First-principles data

[r2SCAN] Ti4AgIn (001) surface (Cmmm): specific surface energy = 1.90 J m⁻²
[r2SCAN] LaMgCu2 (P6_3/mmc): r2SCAN resistivity of a square wire of width 8 nm at 300 K, including any spin-orbit correction = 39.1 μΩ-cm, Drude relaxation time at 300 K (r2SCAN, with any spin-orbit correction) = 7.2 fs, phonon-limited resistivity at 77 K from the Ziman formula (r2SCAN, including any spin-orbit correction) = 7.13 μΩ-cm, plasma energy ħω_p calculated with r2SCAN, including any SOC shift = 4.36 eV, relative temperature coefficient of the electron-phonon resistivity, d(ln ρ)/dT, at 300 K = 0.348 % per K, resistivity anisotropy ρ_max/ρ_min (r2SCAN, with any spin-orbit correction) = 2.35
[HSE06] TiSn3O8 (Immm): theoretical direct gap Eg^dir = 3.83 eV, ρ = 6.35 g/cm^3, decomposition energy (negative if stable) = 32 meV atom⁻¹
[r2SCAN+rVV10] RbSnH (P2_1/m): bulk modulus K = 16 GPa
[r2SCAN] La6TbTe8 (Fm-3m): ρ = 6.20 g/cm^3, decomposition energy (negative if stable) = -6 meV atom⁻¹, D(EF) = 0.54 per eV per atom
[r2SCAN+rVV10] InAl2P3 (Imm2): magnetic moment per atom = 0.00 μ_B/atom
[r2SCAN] Ti6InBi (321) surface (Pm-3): E_vac − EF = 3.62 eV
[r2SCAN] K4Hf5O12 (P-3m1): aa component of the lattice thermal conductivity tensor at 300 K (BTE with r2SCAN force constants) = 4.47 W/m·K, BTE-calculated b-direction phonon thermal conductivity κph at 300 K in r2SCAN = 4.47 W/m·K, κL along c at 300 K (r2SCAN-BTE) = 3.11 W/m·K, Λ at κ_cum/κL = 0.5 (r2SCAN phonon BTE, 300 K) = 23.2 nm, isotopically pure average lattice thermal conductivity at 300 K (r2SCAN, BTE) = 4.03 W/m·K, proportion of heat-carrying phonon scattering due to four-phonon interactions in an r2SCAN BTE calculation at 300 K = 8.0 %
[r2SCAN] CuInTeS (011) surface (I2_12_12_1): specific surface energy = 0.35 J m⁻²
[G0W0 from r2SCAN (with r2SCAN's spin-orbit coupling added)] CNGS (CNGS): theoretical minimum direct band gap (G0W0+SOC) = 6.35 eV, lowest direct bandgap relative to the fundamental bandgap (one-shot GW with spin-orbit interaction) = 0.05 eV
[r2SCAN+rVV10] InGa7As8 (F-43m): E_f = -0.42 eV/atom
[r2SCAN] In3GaP4 (I-42m): high-frequency dielectric constant ε∞ (r2SCAN) = 9.59